Calculated properties

1. Ga$_{2}$HfS$_{4}$ (space group P3m1, #156): DD-RSH-CAM with spin-orbit coupling calculated DD-RSH-CAM direct–fundamental gap difference E$_{g}$,dir − E$_{g}$ 1.01 eV
2. dizirconium silicide (space group I4/mcm, #140), (211) slab: r2SCAN+rVV10 surface energy γ 2.3 J/m²
3. Na$_{3}$SrNb$_{4}$O$_{12}$ (space group Im$\bar{3}$, #204), (100) slab: r2SCAN surface energy γ 1.1 J/m²
4. Na$_{2}$Sc$_{24}$Sb$_{6}$N$_{21}$ (space group C2/m, #12): r2SCAN Wulff shape elongation 1.01, Wulff shape flatness 2.29, proportion of the equilibrium particle surface occupied by the dominant facet type 50 %, ⟨γ⟩_Wulff 0.78 J/m², E$_{form}$ (5 nm NP) -1.730 eV atom⁻¹, Wulff crystal sphericity 0.76
5. Mn$_{6}$In$_{2}$O$_{9}$ (space group P$\bar{3}$1m, #162): r2SCAN+U total magnetic moment per atom 0.0 μ_B/atom
6. Bi$_{8}$Cu$_{7}$RuO$_{8}$Se$_{8}$ (space group P$\bar{4}$m2, #115): HSE06 calculated electronic band gap 0.5 eV
7. YBiMg$_{2}$O$_{6}$ (space group R3, #146): r2SCAN calculated density 6.03 g/cm3, decomposition energy ΔE$_{d}$ (compound minus competing phases) 25 meV per atom, energy of cohesion 5.18 eV atom⁻¹
8. CoRuP$_{2}$ (space group P2$_{1}$/m, #11): r2SCAN calculated density 7.35 g/cm3, decomposition energy ΔE$_{d}$ (compound minus competing phases) 32 meV per atom, energy of cohesion 5.00 eV atom⁻¹, electronic density of states at the Fermi level N(E$_{F}$) 0.24 per eV per atom